compound & symmetry & method & result & lab value \\
\hline
Rb2KTl3F6 & C2/m & r²SCAN shifted to the HSE06 gap & index of refraction at 589 nm for light polarized 34° from the c-axis 1.74; index of refraction at 48° to the a-axis for a wavelength of 589 nm 1.79; RI at 589 nm (along b) 1.79 & - \\
Ta(NH3)3F5 & P21/c & r²SCAN+rVV10 shifted to the HSE06 gap & refractive index n at 589 nm for polarisation normal to (100) 1.59; refractive index along the c axis at 589 nm 1.60; RI at 589 nm (along b) 1.60 & - \\
C2H5N3O4S2 & P212121 & r²SCAN+rVV10 shifted to the HSE06 gap & refractive index n along [100] at λ = 589 nm 1.73; RI at 589 nm (along b) 1.82; refractive index along the c axis at 589 nm 1.65 & - \\
Sr2GaSbTe5 & Cmc21 & r²SCAN+rVV10 shifted to the HSE06 gap & refractive index n along [100] at λ = 589 nm 5.18; RI at 589 nm (along b) 3.75; refractive index along the c axis at 589 nm 4.25 & - \\
Ag2HfTi2S6 & P-31m & r²SCAN shifted to the HSE06 gap & refractive index for 589 nm light polarised normal to the c axis 2.83; refractive index along the c axis at 589 nm 3.44 & - \\
Li2AgBi3Se6 & C2/m & r²SCAN shifted to the HSE06 gap & index of refraction at 21° to the a-axis for a wavelength of 589 nm 4.55; index of refraction at 589 nm for light polarized 33° from the c-axis 5.04; RI at 589 nm (along b) 5.24 & - \\
UO2Br2 & Pnma & r²SCAN shifted to the HSE06 gap with spin–orbit coupling & refractive index n along [100] at λ = 589 nm 2.20; RI at 589 nm (along b) 3.00; refractive index along the c axis at 589 nm 2.19 & - \\
V3Sb(PO4)4 & Pm & r²SCAN+U shifted to the HSE06 gap & refractive index n at 589 nm for polarisation normal to (100) 1.85; refractive index along the c axis at 589 nm 1.86; RI at 589 nm (along b) 1.86 & - \\
CuAl3P2Se2 & P-4m2 & r²SCAN shifted to the HSE06 gap & refractive index for 589 nm light polarised normal to the c axis 2.74; refractive index along the c axis at 589 nm 2.81 & - \\
In2HfI2Br4 & C2/m & r²SCAN+rVV10 shifted to the HSE06 gap & RI at 589 nm (along b) 2.43; n (λ = 589 nm, E nearly ⊥ bc) 2.43; index of refraction at 589 nm for light polarized 3° from the c-axis 2.46 & - \\
NbBr3F6 & P-1 & r²SCAN+rVV10 shifted to the HSE06 gap & index of refraction at 589 nm along a principal axis tilted 48° from b 1.58; index of refraction at 51° to the a-axis for a wavelength of 589 nm 1.79; index of refraction at 589 nm for light polarized 31° from the c-axis 2.15 & - \\
Na2YAcSe4 & P2/m & r²SCAN+rVV10 shifted to the HSE06 gap & refractive index n at 589 nm for polarisation normal to (100) 2.37; RI at 589 nm (along b) 2.50; refractive index along the c axis at 589 nm 2.52 & - \\
Cs2PdBr3F & Amm2 & r²SCAN+rVV10 shifted to the HSE06 gap & refractive index n along [100] at λ = 589 nm 1.67; RI at 589 nm (along b) 1.96; refractive index along the c axis at 589 nm 1.84 & - \\
Cs2PuCl4F2 & C2/m & r²SCAN+rVV10 shifted to the HSE06 gap & index of refraction at 589 nm for light polarized 48° from the c-axis 1.65; index of refraction at 38° to the a-axis for a wavelength of 589 nm 1.71; RI at 589 nm (along b) 1.74 & - \\
CsInUBr6 & P-31c & r²SCAN+U shifted to the HSE06 gap & refractive index for 589 nm light polarised normal to the c axis 1.87; refractive index along the c axis at 589 nm 1.77 & - \\
Li3CeBi2Se6 & C2/m & r²SCAN shifted to the HSE06 gap & n(589 nm, E ⊥ ab) 2.82; refractive index n along [100] at λ = 589 nm 2.92; RI at 589 nm (along b) 2.93 & - \\
AgAsOS & P21 & r²SCAN shifted to the HSE06 gap & refractive index along the c axis at 589 nm 2.39; RI at 589 nm (along b) 2.47; refractive index n at 589 nm for polarisation normal to (100) 2.52 & - \\
Lu(OH)Se & P21/m & r²SCAN shifted to the HSE06 gap & n(589 nm, E ⊥ ab) 2.24; RI at 589 nm (along b) 2.29; refractive index n along [100] at λ = 589 nm 2.54 & - \\
GeS & R3m & r²SCAN+rVV10 shifted to the HSE06 gap & refractive index for 589 nm light polarised normal to the c axis 5.12; refractive index along the c axis at 589 nm 4.27 & GeS (Pnma): refractive index = 3.5 (single crystal, 298 K, zero-frequency limit, electronic part only) \\
K2Bi2SeS3 & P1 & r²SCAN+rVV10 shifted to the HSE06 gap & index of refraction at 589 nm along a principal axis tilted 18° from b 2.64; index of refraction at 589 nm for light polarized 45° from the c-axis 3.04; index of refraction at 24° to the a-axis for a wavelength of 589 nm 3.61 & - \\
Ba3P2 & P-3m1 & r²SCAN+rVV10 shifted to the HSE06 gap & refractive index for 589 nm light polarised normal to the c axis 3.26; refractive index along the c axis at 589 nm 2.90 & - \\
Tl2ZnSe4 & I-4 & r²SCAN+rVV10 shifted to the HSE06 gap & refractive index for 589 nm light polarised normal to the c axis 3.78; refractive index along the c axis at 589 nm 3.51 & - \\
Ba3BN3 & P4/mmm & r²SCAN shifted to the HSE06 gap & refractive index for 589 nm light polarised normal to the c axis 2.13; refractive index along the c axis at 589 nm 2.95 & - \\
IrSeI & C2/m & r²SCAN+rVV10 shifted to the HSE06 gap & index of refraction at 11° to the a-axis for a wavelength of 589 nm 3.64; index of refraction at 589 nm for light polarized 20° from the c-axis 4.46; RI at 589 nm (along b) 4.65 & - \\
SrAuScSe3 & Cmcm & r²SCAN shifted to the HSE06 gap & refractive index n along [100] at λ = 589 nm 3.19; RI at 589 nm (along b) 3.11; refractive index along the c axis at 589 nm 3.38 & - \\
CoCr2Ti3(PO4)6 & P1 & r²SCAN+U shifted to the HSE06 gap & index of refraction at 589 nm along a principal axis tilted 47° from b 1.70; index of refraction at 589 nm for light polarized 30° from the c-axis 1.85; index of refraction at 589 nm along a principal axis tilted 55° from b 1.95 & - \\
NbSeBr & R3m & r²SCAN shifted to the HSE06 gap & refractive index for 589 nm light polarised normal to the c axis 3.02; refractive index along the c axis at 589 nm 2.87 & - \\
Sn4GeS5 & I4 & r²SCAN shifted to the HSE06 gap & refractive index for 589 nm light polarised normal to the c axis 4.97; refractive index along the c axis at 589 nm 4.50 & - \\
FrReO4 & I41/a & r²SCAN shifted to the HSE06 gap & refractive index for 589 nm light polarised normal to the c axis 1.80; refractive index along the c axis at 589 nm 1.79 & - \\
As2P & Cm & r²SCAN+rVV10 shifted to the HSE06 gap & index of refraction at 589 nm for light polarized 18° from the c-axis 3.74; index of refraction at 50° to the a-axis for a wavelength of 589 nm 4.16; RI at 589 nm (along b) 4.26 & - \\
K2Pt(SH)6 & P-3 & r²SCAN+rVV10 shifted to the HSE06 gap & refractive index for 589 nm light polarised normal to the c axis 2.17; refractive index along the c axis at 589 nm 2.21 & - \\
YBiCu2O2S2 & P4mm & r²SCAN shifted to the HSE06 gap & refractive index for 589 nm light polarised normal to the c axis 3.08; refractive index along the c axis at 589 nm 3.00 & - \\